We ran LDA on a neutral vacancy on the magnesium sublattice in tetragonal MgY₄Ga₃ intermetallic (space group P4/mmm) (supercell size: 32 atoms, reference: pure elements) (remark: doubtful: it includes the strain energy of another functional's geometry) and found that its formation energy E_f is 0.70 eV. We ran HSE06 on Te substituting for Sc in Sc4C3 (space group I-43d) (1 in 16) (remark: doubtful: it includes the strain energy of another functional's geometry) and found that its ΔE_sub is 5.06 eV.